First-principles data

When the reaction RuO(chd)* → Ru(chd)* + O* on Ru(10-15) precovered with 11.8 O per nm² (1.35 nm² cell, chd: 1,3-cyclohexadiene) is calculated with harmonic transition-state theory on RPBE//rev-vdW-DF2 (remark: the layer rearranges into a higher form than its reference, and a lower one may exist; an adsorbed state may be short-lived; the search may have missed a lower arrangement of the layer; may be too fast, as any rise to the separated fragments isn't counted), the base-10 logarithm of the forward reaction rate constant in s⁻¹ at 200 °C is 11.7, the base-10 logarithm of the forward reaction rate constant in s⁻¹ at 300 °C is 11.9 and the base-10 logarithm of the forward reaction rate constant in s⁻¹ at 400 °C is 12.0.
We ran harmonic transition-state theory on RPBE//rev-vdW-DF2 on the reaction Ir(Me-amd)(CO)2* → Ir(CO)2* + Me-amd* on Ir(111) precovered with 7.4 O per nm² (1.61 nm² cell, Me-amd: N,N'-dimethylacetamidinate) (remark: DFT didn't follow the whole path; may be too fast, as any rise to the separated fragments isn't counted; the reactant is unbound in this method, so this means little) and found that its base-10 logarithm of the forward reaction rate constant in s⁻¹ at 200 °C is 7.3, its base-10 logarithm of the forward reaction rate constant in s⁻¹ at 300 °C is 8.5 and its base-10 logarithm of the forward reaction rate constant in s⁻¹ at 400 °C is 9.3.
We ran harmonic transition-state theory on r²SCAN+rVV10//rev-vdW-DF2 on the reaction Rh(CH2CHCHCH2)(Cp)* → Rh(cyclo[CCHCHCHCH])(CH2CHCHCH2)* + H* on Rh(111) precovered with 1.9 (Cp) per nm² (supercell area of 1.57 nm²) (remark: the same calculation in rev-vdW-DF2 missed its lab check on clean surfaces' barriers; an adsorbate's ring lies on the surface, and has nearly left its metal; an adsorbed state may be short-lived; the slab's lower magnetic state isn't used; may be too fast, as any rise to the separated fragments isn't counted) and found that its base-10 logarithm of the forward reaction rate constant in s⁻¹ at 200 °C is 9.2, its base-10 logarithm of the forward reaction rate constant in s⁻¹ at 300 °C is 9.8 and its base-10 logarithm of the forward reaction rate constant in s⁻¹ at 400 °C is 10.2.